* AsO5Pa (#15): r²SCAN energy offset between the first and second valence bands 0.34 eV
* C8H2O4Br4 (#12): r2SCAN+rVV10 energy offset between the first and second valence bands 0.40 eV
* CoO6Sr3Y (#167): r2SCAN+U energy offset between the first and second valence bands 0.18 eV
* I8Na6Pb (#225): r2SCAN+rVV10 energy offset between the first and second valence bands 0.44 eV